Q: What does PBEsol + Landauer transport give for the C11b-WSi2(110)/C (7.1 nm⁻²)/C11b-WSi2(110) stack (bottom-to-top order, close-packed directions parallel) (remark: the same calculation in r2SCAN missed its lab check on sharp joins of pure metals; an idealized interface; sensitive to the cell, as the crystal has few channels; a lower structure may exist)?
A: The RA is 6.06 fΩ m², the mean electron reflection probability is 45.4 % and the area-normalized Landauer conductance is 0.07499 ×10¹⁵ S/m².